We ran PET-MAD-S 1.6 (machine-learned potential) on Te incorporated on the Sb sublattice (Te_Sb) (site 3 of 3) in triclinic Ga6PAs2Sb3 in P1 (substituted fraction x = 1/6) and found that its ΔE_sub is -0.1 eV.
We ran PBEsol on O incorporated on the Cl sublattice (O_Cl) in cubic caesium sodium bismuth chloride (Cs2NaBiCl6) in Fm-3m (substituted fraction x = 1/18) and found that its ΔE_sub is 2.0 eV.
We ran vdW-DF2 on Na incorporated on the Sr sublattice (Na_Sr) in monoclinic SrCa2Zn2 in C2/m (substituted fraction x = 1/5) (remark: doubtful: it includes the strain energy of another functional's geometry) and found that its ΔE_sub is 0.3 eV.
We ran PBEsol on Br incorporated on the O sublattice (Br_O) in delafossite copper indium oxide (substituted fraction x = 1/14) and found that its ΔE_sub is 3.5 eV.